Computed values

cubic CsNaSiF6 (F-43m); r2SCAN+rVV10; theoretical band gap 7.9 eV
orthorhombic TlCoCl3 (thallium cobalt trichloride) (Pnma); HSE06; volume 24 Å³/atom
LuAsTe (P4/nmm); r²SCAN; bulk modulus 68 GPa
hexagonal ZrW4C5 (P6_3/mmc); PBE; density 13.50 g/cm³; energy above competing phases 50 meV/atom; cohesive energy 8.15 eV/atom; states at Fermi level 0.12 per eV per atom
monoclinic KYGeS4 (P2_1/m); r2SCAN+rVV10; volume 25 Å³/atom
RbPaN2 (Imma), no spin; r²SCAN; volume 21 Å³/atom
tusionite (MnSn(BO3)2); r2SCAN+U; density 4.77 g/cm³; energy above competing phases -22 meV/atom; vs measured: density 4.73 g/cm³ (tusionite)
triclinic Hf2SbO6 (P-1); HSE06; theoretical band gap 2.9 eV